First-principles data

According to DFT-r2SCAN, orthorhombic strontium plumbate (Pnma) has a hole effective mass along the a axis of 0.89 m0, a hole effective mass along c of 1.4 m0 and a hole effective mass along the b axis of 1.8 m0.
According to r²SCAN+rVV10, SrMgI4 (P2/m) has a valence-band hole effective mass at an angle of 2° to the reciprocal axis a* of 0.43 m0, a m_h at 2° to [001] of 2.1 m0 and a hole effective mass along the b axis of 3.1 m0.
At the r²SCAN+rVV10 level, C6H7N2NaO6 (P-1) shows a hole effective mass at 16° from [1−11] of 8.5 m0, a valence-band hole effective mass at an angle of 22° to the reciprocal axis a* of 27 m0 and a hole effective mass at 10° from [011] of 32 m0.
According to DFT-r2SCAN, PuH2CP2O6 (C2/m) has a m_h at 11° to [001] of 5.7 m0, a valence-band hole effective mass at an angle of 11° to the reciprocal axis a* of 14 m0 and a hole effective mass along the b axis of 43 m0.
According to DFT-r2SCAN, RbInH4 (I4_1/a) has an effective mass of holes in the a–b plane of 1.3 m0 and a hole effective mass along c of 1.4 m0.
According to r²SCAN+rVV10, CsRbEu2Sb2 (P4mm) has an effective mass of holes in the a–b plane of 31 m0.
According to DFT-r2SCAN, Ba3CdRuO6 (R-3c) has an effective mass of holes in the a–b plane of 14 m0 and a hole effective mass along c of 2.7 m0.
According to r²SCAN+rVV10, Fr2TlTaO4 (Imm2) has a hole effective mass along the b axis of 1.3 m0, a hole effective mass along the a axis of 2.2 m0 and a hole effective mass along c of 2.9 m0.